Computed values

Compound & Theory & Shortest bond from adsorbate C to surface Ru [Å] & Shortest bond from adsorbate H to surface Ru [Å] & Longest C-C bond length within the adsorbate [Å] \\
\hline
cyclo[C(CH2CH3)CH2CH2CH2CHCH] adsorbed on Ru(0001) & rev-vdW-DF2 & 2.16 & 2.00 & 1.53 \\